Pb4ZnS4Se (R3m)
functional: DFT (PBEsol)
hole effective mass (harmonic mean over directions): 0.684 mₑ